Computed values

PBEsol predicts that a (1 1 0) slab of Sc$_3$Ir$_2$Ga$_4$ (#12) (slab thickness = 7.8 Å) has an electron work function of 4.28 eV.

PBEsol gives a neutral Ag vacancy (site 3 of 4) in Ag4Al3 (P1) (28-atom cell, Al-rich) a defect formation enthalpy ΔH$_f$ of 0.64 eV.

HSE06 predicts that a neutral As vacancy in ZrRhAs (F-43m) (24-atom cell) has a computed largest energy gap near the Fermi level of 0.567 eV and a computed energy gap between occupied and unoccupied states of 0.000 eV.

PBEsol predicts that Ca substituting for Sr in SrPt2Si (P3212) (1 in 9) has an electronic DOS in a window of about ±0.4 eV centered on the Fermi energy of 0.388 states/eV per atom.

r2SCAN+D3(BJ) gives a neutral S vacancy in Cd3S2Se (Immm) (30-atom cell, from the pure elements) (remark: doubtful: it includes the strain energy of another functional's geometry) a defect formation enthalpy ΔH$_f$ of 3.00 eV.

PET-MAD-S 1.6 (machine-learned potential) gives the (010) surface of Ba4SbBr5 (C2/m) (9.8 Å film) a specific surface energy of 0.34 J m-2.

r2SCAN+rVV10 gives Hf$_2$VSnSe$_8$ (#10) (remark: not the ground state) an electronic DOS in a window of about ±0.4 eV centered on the Fermi energy of 0.299 states/eV per atom, a spin polarization near the Fermi level of 51.76 % and a largest local magnetic moment (spin contribution) of 1.360 μB.

PBEsol+DMFT predicts that Fe$_{13}$Co$_2$Pt (#123) has a maximum PM-phase persistent d-shell moment of 2.180 μB and a largest instantaneous d-shell magnetic moment of 2.554 μB.

PBEsol predicts that F substituting for N in ZrWN (P4/nmm) (1 in 8) has an electronic DOS in a window of about ±0.4 eV centered on the Fermi energy of 0.853 states/eV per atom.

r2SCAN+rVV10 predicts that neutral manganese on the yttrium site in yttrium manganese nickel oxide Y2MnNiO6 (C2/m) (simulation box of 40 atoms) has a total spin moment per cell of 24 μB and a largest local magnetic moment (spin contribution) of 3.473 μB.

HSE06 predicts that a (11$\bar{2}$0) slab of Rh$_3$NiGa$_2$ (#164) (slab thickness = 8.4 Å) has an electronic DOS in a window of about ±0.2 eV centered on the Fermi energy of 0.176 states/eV per atom, a spin polarization near the Fermi level of -3.16 % and a largest local magnetic moment (spin contribution) of 1.362 μB.

r²SCAN gives a (1 1 0) slab of WCr$_8$ (#139) (slab thickness = 18.2 Å) an electron work function of 4.80 eV.

r²SCAN gives MgIr$_2$O$_6$ (#136) an electronic DOS in a window of about ±0.4 eV centered on the Fermi energy of 0.481 states/eV per atom.

r²SCAN predicts that Li4S3OH4 (Pm) has an electron effective mass of 0.85 m_e.

HSE06 predicts that a (0 1 0) slab of Ti$_4$In (#71) (slab thickness = 5.8 Å) (remark: doubtful: it includes the strain energy of another functional's geometry) has a specific surface energy of 1.97 J m-2.

r²SCAN gives a (11$\bar{2}$0) slab of MnFe$_3$Ni (#160) (slab thickness = 8.5 Å) an electronic DOS in a window of about ±0.2 eV centered on the Fermi energy of 0.794 states/eV per atom, a spin polarization near the Fermi level of -46.70 % and a largest local magnetic moment (spin contribution) of 3.888 μB.